DFT results

According to SevenNet-0 (machine-learned potential), Sn4Ge2SeTe5 [P3m1] (remark: without LO-TO splitting) has an ω_max(Γ) of 162 cm-1.

According to PBEsol, tetragonal Ca2AlTaO6 [P4/mmm] has a mass density of 5.525 g/cm³, a mean nearest-neighbour (NN) spacing of 2.034 Å, a length of lattice vector a of 3.873 Å, a c of 7.696 Å and a Ca-site bond length averaged over the 12 nearest neighbours of 2.746 Å.

According to LAK, InGaPSb [Pmm2] (remark: doubtful: it includes the strain energy of another functional's geometry) has an E_f of -0.32 eV atom⁻¹.

At the PBEsol level, an atomically thin sheet of C (biaxial strain ε∥ = -1.2%) (remark: doubtful) shows an electron work function of 4.21 eV.

At the PET-OMat-S (machine-learned potential) level, orthorhombic CoNiSi2 [Pmc21] shows a volume of 11.9 Å^3/atom.

At the r2SCAN level, orthorhombic GeO [Cmc21] shows a calculated minimum direct band gap of 2.591 eV.

According to PET-OMat-S (machine-learned potential), trigonal HfMoN2 [P-3m1] ((0001) biaxial strain, ε = +2%) has a volume of 11.3 Å^3/atom.

At the PBEsol level, rhombohedral Mg2Cu3O5 [R3m] shows an average DOS within approximately ±0.2 eV of the Fermi level of 0.694 states/eV per atom.

At the r2SCAN level, rhombohedral GeZrO4 [R-3m] shows an E_f of -2.40 eV atom⁻¹.

According to r2SCAN, tetragonal HfNbW2Mo4 [P4/mmm] has a volume of 16.5 Å^3/atom.

According to HSE06@PBE, rhombohedral Ba4PdO6 [R-3c] ((10-10) biaxial strain, ε = +1.6%) has a calculated band gap of 2.88 eV.

According to revTPSS, orthorhombic RbYCdN2 [Ima2] has an electron band mass of 0.28 m₀.

According to revTPSS, tetragonal K2TaSbO6 [P4/mmm] has an electron band mass of 0.24 m₀.

According to PBEsol, PtNi3Al4 [P4/mmm] (-1.5% uniaxial strain along [110]) has a mean ε_trans of 0.563 %.

At the PBEsol level, monoclinic ZnSnAl4O8 [C2/m] ((001) biaxial strain, ε = +0.75%) shows a length of lattice vector a of 10.16 Å, a lattice constant b of 6.064 Å, a c of 5.797 Å, a mass density of 4.668 g/cm³, a mean nearest-neighbour (NN) spacing of 1.899 Å and a distance from tin to the closest atom in its first coordination shell of 2.281 Å.

According to LDA (VWN), matlockite-type SrFBr [P4/nmm] has a calculated band gap of 4.92 eV.